Simulation summary

* In4CdI6 (No. 128): r2SCAN modulus of rigidity (G) 8 GPa, Young's modulus E 20 GPa
* Sn2BiYO7 (No. 74): r2SCAN+rVV10 modulus of rigidity (G) 92 GPa, Young's modulus E 236 GPa